First-principles data

VTa3Nb2C6 (P3m1, trigonal)
functional: revTPSS
density of states within about 0.4 eV of the Fermi level: 0.372 states/eV per atom

NbIrPb (F-43m, cubic)
functional: PBEsol
Poisson's ratio (Hill average): 0.349
longitudinal speed of sound in a polycrystal: 4.359 km/s
transverse speed of sound in a polycrystal: 2.098 km/s
elastic Debye temperature: 257.1 K

B4PAsSb2 (R3m, rhombohedral), uniaxial strain ∥ [11-20]: +1%
functional: PET-OMAD-S+D3(BJ) (machine-learned potential)
remark: without LO-TO splitting
highest zone-center phonon frequency: 773 cm-1

La2In3Ge (Pmm2)
functional: r2SCAN
computed band gap: 0.0 eV